Calculated properties

PBEsol ΔSCF on r2SCAN geometries predicts that the As–Li complex (As$_{N}$–Li$_{Ga}$) in GaN (charge 0, atom: As with 3 Ga at 2.34 to 2.35 Å, 1 Li at 2.39 Å and 3 N at 2.82 to 2.89 Å, part of the defect) (remark: such values missed their lab check; HSE06 may give another structure; less sure, as charge may have moved towards the hole) has a core-level As 3d binding-energy shift (relative to As on Ga's site at charge +2) of -4.05 eV.
r2SCAN ΔSCF predicts that the Mg–Li complex (Mg$_{Ga}$–Li$_{i}$) in GaAs (charge 0, atom: As with 3 Ga at 2.45 to 2.46 Å, 1 Li at 2.48 Å and 1 Mg at 2.60 Å, 2.5 Å from the defect) (remark: such values missed their lab check; one k-point can split like atoms by about 0.3 eV) has a core-level As 3d binding-energy shift (relative to the perfect crystal) of -0.25 eV, an initial-state part of the As 3d shift (relative to the perfect crystal) of -0.32 eV and a final-state (screening) part of the As 3d shift (relative to the perfect crystal) of 0.07 eV.
PBEsol ΔSCF on HSE06 geometries gives an As atom (bonded to 1 As at 2.49 Å, 1 Ga at 2.53 Å and 2 In at 2.67 Å; 2.4 Å from the defect's centre; 6.9 Å into the In0.5Ga0.5As from the interface) at a Ga vacancy (charge +1; 8.4 Å into the In0.5Ga0.5As from the interface) in a stack of Al$_{2}$O$_{3}$ on the As-terminated In$_{0.5}$Ga$_{0.5}$As(001) surface (remark: atoms' shifts narrowly missed their lab check; one small model of the interface; the alloy is an ordered stand-in; atoms move off their sites) a core-level As 3d binding-energy shift (relative to the mean line inside the In0.5Ga0.5As without the defect) of 0.45 eV, an initial-state part of the As 3d shift (relative to the mean line inside the In0.5Ga0.5As without the defect) of 0.54 eV and a final-state (screening) part of the As 3d shift (relative to the mean line inside the In0.5Ga0.5As without the defect) of -0.09 eV.